Simulation summary

Within HSE06 hybrid DFT, a (10-10)-oriented Mg3Rh4V surface [R-3m] (6.2 Å thick film) is found to have a density of states within about 0.2 eV of the Fermi level of 0.446 states/eV per atom.
Within r²SCAN+SOC, a (10-11)-oriented CuIn4Pt2 surface [R-3m] (3.7 Å thick film) is found to have a density of states within about 0.2 eV of the Fermi level of 0.509 states/eV per atom.
Within HSE06 hybrid DFT, a (100) thin film of CaCuRuSi2 (thickness of about 8 Å, with substitution of the outermost Ca by Sr) is found to have a density of states within about 0.2 eV of the Fermi level of 0.418 states/eV per atom.
Within HSE06 hybrid DFT, a (010)-oriented Mo5Sc surface [Cmmm] (9.6 Å thick film) is found to have a density of states within about 0.2 eV of the Fermi level of 1.116 states/eV per atom.